DFT results

- SnSi4C3Ge2 (space group Cm, no. 8), neutral Sn-on-Si antisite defect (site 3 of 4), 30-site supercell: DFT-PBEsol density of states within about 0.4 eV of the Fermi energy 0.175 states/eV per atom
- V3Si (space group P42/mmc, no. 131), Ta incorporated on the vanadium sublattice (next to 4 Si and 10 V), 16.7% Ta-doped, under +1.5% (001) epitaxial strain: DFT-PBEsol (remark: doubtful) density of states within about 0.4 eV of the Fermi energy 1.091 states/eV per atom
- Si4GeC3 (space group P-43m, no. 215), neutral Si-on-Ge antisite defect, 32-site supercell: DFT-PBE density of states within about 0.4 eV of the Fermi energy 0.101 states/eV per atom
- MgCd (space group P3m1), neutral Cd vacancy (site 1 of 3), 24-atom cell: DFT-PBE density of states within about 0.4 eV of the Fermi energy 0.410 states/eV per atom
- Nb3CN2 (space group P-6m2, no. 187), neutral Nb vacancy (next to 3 C and 3 N), 24-site supercell: DFT-r2SCAN density of states within about 0.4 eV of the Fermi energy 0.313 states/eV per atom
- Si5C3Ge2 (space group Cm, no. 8), B incorporated on the C sublattice (site 2 of 3), 16.7% B doping: DFT-r2SCAN (remark: doubtful) density of states within about 0.4 eV of the Fermi energy 0.081 states/eV per atom
- WC-type VN, C incorporated on the N sublattice, 12.5% C doping: SCAN (remark: doubtful) density of states within about 0.4 eV of the Fermi energy 0.321 states/eV per atom
- Ir2CoAl (space group P-3m1, no. 164), Ni incorporated on the Co sublattice, substitution level 1/8: DFT-PBE density of states within about 0.4 eV of the Fermi energy 0.850 states/eV per atom, DOS spin polarization near EF -0.01 %, net spin magnetisation per cell 0.798 Bohr magnetons, maximum local spin moment 1.771 Bohr magnetons
- NaPt3B (space group P6/mmm), neutral Na vacancy (14-fold site), 30-atom cell: r2SCAN+D3(BJ)-ATM density of states within about 0.4 eV of the Fermi energy 0.278 states/eV per atom
- Mg2InSn (space group Cmmm, no. 65): DFT-PBE density of states within about 0.4 eV of the Fermi energy 0.399 states/eV per atom, G_VRH 13.23 GPa, Hill Young's modulus EH 35.95 GPa, max. Γ phonon freq. (computed cell) 199.2 cm⁻¹, In3Sn–Mg3Sn mixing energy (Cmmm endmembers as reference) -61.73 meV atom⁻¹
- Pt3S2Se4 (space group P-3m1): GFN1-xTB (tight binding) density of states within about 0.4 eV of the Fermi energy 0.316 states/eV per atom
- Co3NiSi8 (space group Cmmm, no. 65), neutral O at an interstitial site, 24-site supercell: DFT-PBEsol density of states within about 0.4 eV of the Fermi energy 0.230 states/eV per atom